DFT results

We ran ωB97M(2) with measured sublimation enthalpies on the reaction Ru(C2H5)Cp(CO)2(g) + 19 O3(g) → Ru(s) + 7 CO2(g) + 2 CO(g) + 19 O2(g) + 5 H2O(g) (remark: the same calculation in ωB97M-V missed its lab check) and found that its enthalpy of reaction at 298 K is -75.19 eV.